First-principles data

atomic O adsorbed on bare diamond(100), with symmetric dimers (2×1), coverage 0.99 per nm² by r²SCAN+rVV10 -> adsorbate net charge from Bader analysis -0.89 e, adsorbate-induced shift of the vacuum level 0.04 eV, size of the Hirshfeld-partitioned spin moment on the adsorbed species 0.00 μB
IF5 on hydroxylated α-Al2O3(0001) with 15.3 bridging OH per nm², coverage 0.73 per nm², intact by r²SCAN+rVV10 -> adsorbate net charge from Bader analysis -0.16 e, adsorbate-induced shift of the vacuum level 1.50 eV
butanal adsorbed on Co(0001), with a full layer of H in fcc hollows, coverage 1.19 per nm², intact by r²SCAN+rVV10 (remark: at best metastable, as a reacted form is lower in r2SCAN+rVV10) -> adsorbate net charge from Bader analysis -0.03 e, adsorption-induced work function change -0.26 eV, size of the Hirshfeld-partitioned spin moment on the adsorbed species 0.00 μB
Mo(PF3)4 adsorbed on Si-terminated hexagonal MoSi2(10-11) by rev-vdW-DF2 -> q_ads (Bader) -0.01 e, work function change upon adsorption at one adsorbate per 1.78 nm² 0.11 eV, largest harmonic frequency of the adsorbed species 863 cm-1
COOH(ads) on W(110) by rev-vdW-DF2 -> q_ads (Bader) -0.95 e, work function change upon adsorption at one adsorbate per 1.14 nm² -0.06 eV, largest harmonic frequency of the adsorbed species 3580 cm-1
SiMe2(NMe2)2 adsorbed on α-cristobalite SiO2(101) with 4.9 Si-CH3 per nm², coverage 0.61 per nm², intact by r²SCAN+rVV10 -> adsorbate net charge from Bader analysis 0.02 e, adsorbate-induced shift of the vacuum level -0.08 eV
CH4/β-Si3N4(0001) (clean surface), coverage 0.67 per nm², intact by r²SCAN+rVV10 (remark: the surface is metastable, as it has a lower form; at best metastable, as a reacted form is lower in r2SCAN+rVV10) -> adsorbate net charge from Bader analysis 0.03 e, adsorbate-induced shift of the vacuum level -0.43 eV
SiBrCl2 on the Sc/Si-terminated ScSi(010) surface (c < a < b setting) by rev-vdW-DF2 (remark: the program warned about an electronic state; some starts fell apart, so it may be short-lived) -> q_ads (Bader) -1.09 e, work function change upon adsorption at one adsorbate per 1.16 nm² 1.05 eV, largest harmonic frequency of the adsorbed species 442 cm-1
fluorine adatom on the clean MgO (100) surface, coverage 0.71 per nm² by r²SCAN+rVV10 -> adsorbate net charge from Bader analysis -0.77 e, adsorbate-induced shift of the vacuum level 0.39 eV, size of the Hirshfeld-partitioned spin moment on the adsorbed species 0.19 μB
InMe3 adsorbed on fluorinated monoclinic HfO2(-111), with 18.3 F per nm², coverage 0.76 per nm², intact by r²SCAN+rVV10 (remark: partly dissociated, with a bond stretched by over 18%; the surface is metastable, as it has a lower form; at best metastable, as a reacted form is lower in r2SCAN+rVV10; a bond of the surface opens) -> adsorbate net charge from Bader analysis 0.33 e, adsorbate-induced shift of the vacuum level -1.34 eV
cyclo[C(CH)CHCHCHCH] adsorbed on Ir(111) by rev-vdW-DF2 -> q_ads (Bader) -0.28 e, work function change upon adsorption at one adsorbate per 1.03 nm² -1.15 eV, largest harmonic frequency of the adsorbed species 3107 cm-1
Sc(CH3C(O)CHC(CH2)O)(acac)2 adsorbed on Al/Sc-terminated Al3Sc(111), acac: acetylacetonate by rev-vdW-DF2 -> q_ads (Bader) -3.94 e, work function change upon adsorption at one adsorbate per 2.03 nm² -0.92 eV, largest harmonic frequency of the adsorbed species 3108 cm-1
2,2,6,6-tetramethyl-3,5-heptanedione (enol) adsorbed on bare TiN(100), coverage 0.56 per nm², intact by r²SCAN+rVV10 -> adsorbate net charge from Bader analysis -1.24 e, adsorption-induced work function change 0.17 eV
Hf(OiPr)4 adsorbed on bare Ru(0001), coverage 0.63 per nm², intact by r²SCAN+rVV10 -> adsorbate net charge from Bader analysis -0.19 e, adsorption-induced work function change -1.41 eV
SiH3SiH2/TiSi2(021) adsorption system (C49 phase, Si outermost layer, axes ordered a < c < b) by rev-vdW-DF2 -> q_ads (Bader) -0.32 e, work function change upon adsorption at one adsorbate per 1.36 nm² -0.20 eV, largest harmonic frequency of the adsorbed species 2115 cm-1
adsorbed Si atom on Si-precovered Mo(110), precoverage 14.3 × 10¹⁴ cm⁻², 1.12 nm² cell by rev-vdW-DF2 (remark: the surface itself rearranges; the layer rearranges into a higher form than its reference, and a lower one may exist) -> q_ads (Bader) -0.16 e, work function change upon adsorption, ΔΦ -0.01 eV, largest harmonic frequency of the adsorbed species 302 cm-1
BuPO3H2 adsorbed on Si(100)-(2×1), with one Cl on each dimer atom, coverage 0.42 per nm², intact by r²SCAN+rVV10 (remark: at best metastable, as a reacted form is lower in r2SCAN+rVV10; a bond of the surface opens) -> adsorbate net charge from Bader analysis -0.04 e, adsorbate-induced shift of the vacuum level -0.65 eV
H2O on a fluorinated bixbyite Y2O3(111) slab with 3.1 F in bridging sites per nm², coverage 0.52 per nm², intact by r²SCAN+rVV10 -> adsorbate net charge from Bader analysis 0.00 e, adsorbate-induced shift of the vacuum level -0.08 eV
SiCl4 on bare tetragonal rutile TiO2(110), coverage 0.87 per nm², intact by r²SCAN+rVV10 (remark: at best metastable, as a reacted form is lower in r2SCAN+rVV10) -> adsorbate net charge from Bader analysis 0.05 e, adsorbate-induced shift of the vacuum level -0.55 eV
SiCl4 adsorbed on amorphous Si2N2O with 1.7 NH2, 3.4 OH and 3.4 NH per nm², coverage 0.85 per nm², intact by r²SCAN+rVV10 (remark: one small patch, and a learned potential made the glass; the surface is metastable, as it has a lower form) -> adsorbate net charge from Bader analysis 0.00 e, adsorbate-induced shift of the vacuum level 0.06 eV
SiCl2N(C(CH3)(NCH(CH3)2))(CH(CH3)2) adsorbed on Ni-terminated δ-Ni2Si(100) (axes b < a < c) by rev-vdW-DF2 -> q_ads (Bader) -0.10 e, work function change upon adsorption at one adsorbate per 1.57 nm² -0.74 eV, largest harmonic frequency of the adsorbed species 3066 cm-1
Hf(NMe2)4 adsorbed on fluorinated bixbyite In2O3(111), with 3.4 bridging F per nm², coverage 0.56 per nm², intact by r²SCAN+rVV10 (remark: a bond of the surface opens) -> adsorbate net charge from Bader analysis 0.36 e, adsorbate-induced shift of the vacuum level -0.78 eV
AlMe3 adsorbed on AlN(10-10), with one OH on each top Al and one H on each top N, coverage 1.08 per nm², intact by r²SCAN+rVV10 (remark: the surface is metastable, as it has a lower form) -> adsorbate net charge from Bader analysis 0.02 e, adsorbate-induced shift of the vacuum level 0.83 eV
CH3C(CH3)N adsorbed on the NiSi (010) facet terminated by nickel and silicon (b axis shortest, c axis longest) by rev-vdW-DF2 -> q_ads (Bader) -0.85 e, work function change upon adsorption at one adsorbate per 1.16 nm² -1.07 eV, largest harmonic frequency of the adsorbed species 3027 cm-1